[CCSD(T)//ωB97X-D3(BJ)] the gas-phase dissociative ionization e⁻ + CoOCl → CoCl + O⁺ + 2 e⁻ (remark: not checked against measurements; some of this molecule's thresholds have a large triples correction; spin-contaminated): thermochemical threshold at 0 K = 18.08 eV
[ωB97M-V//ωB97X-D3(BJ)] the gas-phase ion-pair formation e⁻ + IrI4 → IrI3⁺ + I⁻ + e⁻ (remark: not checked against measurements; a ground state's spin is unsure): thermochemical threshold at 0 K = 7.14 eV
[PBE0-D3(BJ)//ωB97X-D3(BJ)] gas-phase dissociative electron attachment e⁻ + Te(SiMe3) → Te⁻ + SiMe3 (remark: not checked against measurements): thermochemical threshold at 0 K = 1.01 eV
[B2GP-PLYP-D3(BJ)//ωB97X-D3(BJ)] gas-phase dissociative ionization e⁻ + SiH2F(NsBu2) → SiHF(NsBu2) + H⁺ + 2 e⁻ (remark: not checked against measurements): thermochemical threshold at 0 K = 17.53 eV
[PBE0-D3(BJ)//ωB97X-D3(BJ)] gas-phase dissociative ionization e⁻ + AuMe(CO) → Au(CO) + CH3⁺ + 2 e⁻ (remark: not checked against measurements): thermochemical threshold at 0 K = 13.39 eV
[B2GP-PLYP-D3(BJ)//ωB97X-D3(BJ)] non-resonant production of the Si⁺/O⁻ ion pair by electron impact on gaseous SiO (remark: not checked against measurements): thermochemical threshold at 0 K = 14.73 eV
[ωB97M-V//ωB97X-D3(BJ)] e + C2F6 → F + C2F5+ + 2e (dissociative ionization, gas phase), parent molecule: hexafluoroethane: thermochemical threshold at 0 K = 14.52 eV
[CCSD(T)//ωB97X-D3(BJ)] gas-phase ion-pair formation e⁻ + SeCl(NMe2) → Se(NMe2)⁺ + Cl⁻ + e⁻ (remark: not checked against measurements): thermochemical threshold at 0 K = 6.62 eV
[PBE0-D3(BJ)//ωB97X-D3(BJ)] the gas-phase dissociative electron attachment e⁻ + CHCl=CHCl → CHClCH⁻ (as loosely held pieces) + Cl, parent molecule: (Z)-1,2-dichloroethylene (remark: not checked against measurements): thermochemical threshold at 0 K = 1.15 eV
[B2GP-PLYP-D3(BJ)//ωB97X-D3(BJ)] gas-phase dissociative ionization e⁻ + SiH(NMe2)2 → Si(NMe2)2 + H⁺ + 2 e⁻ (remark: not checked against measurements): thermochemical threshold at 0 K = 15.41 eV
[PBE0-D3(BJ)//ωB97X-D3(BJ)] the gas-phase dissociative electron attachment e⁻ + CClI → CCl + I⁻ (remark: not checked against measurements): thermochemical threshold at 0 K = -0.96 eV
[PBE0-D3(BJ)//ωB97X-D3(BJ)] gas-phase dissociative electron attachment e⁻ + GaH2Me → GaH2⁻ + CH3 (remark: not checked against measurements): thermochemical threshold at 0 K = 2.01 eV
[r2SCAN-D4//ωB97X-D3(BJ)] polar dissociation of an isolated B(SiCl3)Cl2 molecule to B(SiCl3)Cl⁺ and Cl⁻ by electron impact (remark: not checked against measurements): thermochemical threshold at 0 K = 8.79 eV
[B2GP-PLYP-D3(BJ)//ωB97X-D3(BJ)] gas-phase dissociative ionization e⁻ + ZnEt(nPr) → ZnEt + nPr⁺ (rearranged) + 2 e⁻ (remark: not checked against measurements): thermochemical threshold at 0 K = 9.97 eV
[PBE0-D3(BJ)//ωB97X-D3(BJ)] gas-phase dissociative ionization e⁻ + CH3CO → CMe + O⁺ + 2 e⁻, parent molecule: acetyl radical (remark: not checked against measurements): thermochemical threshold at 0 K = 21.68 eV
[r2SCAN-D4//ωB97X-D3(BJ)] dissociative electron capture by La(NH2)2 in the gas phase giving La(NH2) + NH2⁻ (remark: not checked against measurements): thermochemical threshold at 0 K = 3.19 eV
[ωB97M-V//ωB97X-D3(BJ)] gas-phase dissociative electron attachment e⁻ + MoO2Cl(OEt) → MoO2(OEt)⁻ + Cl (remark: not checked against measurements): thermochemical threshold at 0 K = 2.29 eV
[CCSD(T)//ωB97X-D3(BJ)] polar dissociation of an isolated SnOCl molecule to SnO⁺ and Cl⁻ by electron impact (remark: not checked against measurements): thermochemical threshold at 0 K = 7.94 eV
[ωB97M-V//ωB97X-D3(BJ)] gas-phase dissociative electron attachment e⁻ + Mo(O)EtCl → MoEtCl + O⁻ (remark: not checked against measurements; a ground state's spin is unsure): thermochemical threshold at 0 K = 4.78 eV
[CCSD(T)//ωB97X-D3(BJ)] polar dissociation of an isolated GaH3 molecule to GaH2⁺ and H⁻ by electron impact (remark: not checked against measurements): thermochemical threshold at 0 K = 9.72 eV
[ωB97M-V//ωB97X-D3(BJ)] e + AlCl(OH) → Cl + Al(OH)+ + 2e (dissociative ionization, gas phase) (remark: not checked against measurements): thermochemical threshold at 0 K = 11.90 eV
[r2SCAN-D4//ωB97X-D3(BJ)] free-electron attachment to vapor-phase AlF3(CO) releasing one fluorine atom and leaving AlF2(CO)⁻ as a loosely bound adduct of its fragments (remark: not checked against measurements): thermochemical threshold at 0 K = 5.23 eV
[r2SCAN-D4//ωB97X-D3(BJ)] the gas-phase dissociative ionization e⁻ + HfCl2(NH2) → HfCl2⁺ + NH2 + 2 e⁻ (remark: not checked against measurements): thermochemical threshold at 0 K = 11.99 eV
[r2SCAN-D4//ωB97X-D3(BJ)] polar dissociation of an isolated (CH2SiH3)2 molecule to SiH3CH2CH2SiH2⁺ and H⁻ by electron impact, parent molecule: 1,4-disilabutane (remark: not checked against measurements): thermochemical threshold at 0 K = 9.41 eV
[PBE0-D3(BJ)//ωB97X-D3(BJ)] the gas-phase dissociative ionization e⁻ + NiF → Ni + F⁺ + 2 e⁻ (remark: not checked against measurements): thermochemical threshold at 0 K = 21.58 eV
[PBE0-D3(BJ)//ωB97X-D3(BJ)] gas-phase dissociative ionization e⁻ + WEtF5 → WF5 + C2H5⁺ + 2 e⁻ (remark: not checked against measurements): thermochemical threshold at 0 K = 10.07 eV
[B2GP-PLYP-D3(BJ)//ωB97X-D3(BJ)] gas-phase dissociative ionization e⁻ + Ge(CH2Ph)Cl3 → Ge(CH2Ph)Cl2 + Cl⁺ + 2 e⁻ (remark: not checked against measurements): thermochemical threshold at 0 K = 16.85 eV
[ωB97M-V//ωB97X-D3(BJ)] e + CoBr(CO)2 → Br + Co(CO)2+ + 2e (dissociative ionization, gas phase) (remark: not checked against measurements): thermochemical threshold at 0 K = 10.00 eV
[r2SCAN-D4//ωB97X-D3(BJ)] gas-phase ion-pair formation e⁻ + TaMeCl → TaCl⁺ + CH3⁻ + e⁻ (remark: not checked against measurements; a ground state's spin is unsure): thermochemical threshold at 0 K = 10.49 eV
[PBE0-D3(BJ)//ωB97X-D3(BJ)] reaction MgHCl(g) + e⁻ → MgH(g) + Cl⁻(g) (remark: not checked against measurements): thermochemical threshold at 0 K = 1.22 eV
[ωB97M-V//ωB97X-D3(BJ)] gas-phase reaction e + OsBr3 → OsBr2 + Br⁺ + 2e (remark: not checked against measurements): thermochemical threshold at 0 K = 14.04 eV
[B2GP-PLYP-D3(BJ)//ωB97X-D3(BJ)] polar dissociation of an isolated SnF2Br molecule to SnF2⁺ and Br⁻ by electron impact (remark: not checked against measurements): thermochemical threshold at 0 K = 8.91 eV